Calculated properties

With BEEF-vdW, we obtain for Ti3Pt4 (I4/mmm) (+0.8% uniaxial strain along [100]) a volume per atom of 16.3 Å^3/atom.

With DFT (r2SCAN), we obtain for YZrIr2Al (No. 119) a lowest q = 0 optical phonon frequency ν_opt (minus sign if imaginary) of 85.34 cm^-1.

Calculations on InAl3N3As (No. 160) (+1.5% biaxial strain in the (0001) plane) with hybrid DFT (HSE06) yield a computed band gap of 0.00 eV.

With r2SCAN+D4, we obtain for delafossite CuAlO2 (No. 166) (+1.6% uniaxial strain along [11-20]) a computed band gap of 2.26 eV.

With hybrid DFT (HSE06), we obtain for Cu2InGaS4 (No. 82) a highest phonon frequency at q = 0 for the cell used in the calculation of 343.3 cm^-1 and a mixing energy relative to CuGaS2 and CuInS2 in the I-42d structure of 2.585 meV atom⁻¹.

With r2SCAN+rVV10, we obtain for Sr3Hf2PbO9 (No. 164) (on the lattice of Ba3Hf2PbO9) a computed band gap of 3.39 eV.

Calculations on Zr3AgAu5Al3 (Imm2) with N12 yield a density of states within about 0.4 eV of the Fermi energy of 0.364 states/eV per atom.

Calculations on VTiCN (R3m) (at 5 GPa) with AM05 yield a computed band gap of 0.00 eV.

With PET-OMat-S (machine-learned potential), we obtain for TiVB4 (No. 71) a Hill shear modulus of 244.8 GPa, a polycrystalline Young's modulus (Hill) of 563.0 GPa, a Poisson's ratio from the Hill-averaged bulk and shear moduli of 0.150, a polycrystalline longitudinal elastic wave velocity vl of 11.13 km s⁻¹, an aggregate shear-wave velocity VS of 7.146 km s⁻¹ and an elastic Debye temperature θD of 1159 K.

With OFR2, we obtain for ZnNiP (P4/nmm) a formation energy from the elements of -0.32 eV per atom.

Calculations on GaAl2B2N5 (No. 8) with hybrid DFT (HSE06) yield a computed band gap of 4.28 eV.

With EAM (force field), we obtain for Ti4NiAg (No. 65) (remark: doubtful: it relaxed to a cell whose proportions differ from the given one's by over 8%) a lowest q = 0 optical phonon frequency ν_opt (minus sign if imaginary) of 130.0 cm^-1.

Calculations on W2Mo4RuCu (No. 47) with PET-OMAD-S (machine-learned potential) yield a formation energy from the elements of 0.11 eV per atom.

With DFT-PBEsol, we obtain for CsKS (No. 166) a formation energy from the elements of -1.07 eV per atom.

Calculations on Ba2AuInO4 (No. 123) with DFT (r2SCAN) yield a formation energy from the elements of -2.13 eV per atom.

Calculations on Al4PAs2Sb (No. 82) with DFT (r2SCAN) (remark: without LO-TO splitting) yield a maximum zone-center phonon frequency (no LO-TO splitting) of 393 cm^-1.

With r2SCAN-L, we obtain for LaGa3Al2 (P-3m1) a formation energy from the elements of -0.36 eV per atom.

With r2SCAN+D3(BJ)-ATM, we obtain for RbKAuAs (No. 11) a formation energy from the elements of -0.62 eV per atom.

With SevenNet-0 (machine-learned potential), we obtain for full-Heusler Co2FeAl (-2% biaxial strain in the (001) plane) an E_strain of 4.179 meV atom⁻¹ and a direction-averaged in-plane stress σip (positive for tension) of -2.787 GPa.

Calculations on InAl5As4Sb2 (No. 156) with DFT (r2SCAN) (remark: without LO-TO splitting) yield a maximum zone-center phonon frequency (no LO-TO splitting) of 364 cm^-1.

Calculations on SrCa3Rh6Zn2 (No. 160) with PET-OMat-S (machine-learned potential) yield a B0 of 97 GPa.

With DFT-PBEsol, we obtain for ZrRuSb (F-43m) a density of states within about 0.4 eV of the Fermi energy of 1.100 states/eV per atom and a highest phonon frequency at q = 0 for the cell used in the calculation of 211.8 cm^-1.

Calculations on MgPd3Au2 (No. 164) with DFT (r2SCAN) yield a lowest q = 0 optical phonon frequency ν_opt (minus sign if imaginary) of 69.65 cm^-1.

With PBEsol+D3, we obtain for Sn2Ge5C (No. 35) a density of states within about 0.4 eV of the Fermi energy of 0.185 states/eV per atom.